PET-OMAD-S (machine-learned potential) gives hexagonal MgGa(11-20) surface [P-6m2, No. 187] (d_slab = 4.7 Å) an E_surf of 0.69 J m-2.
DFT (LDA) predicts that the (100) surface of SrMg2Rh2 [P4/mbm] (11.6 Å film) (remark: doubtful: it includes the strain energy of another functional's geometry) has an E_surf of 1.50 J m-2.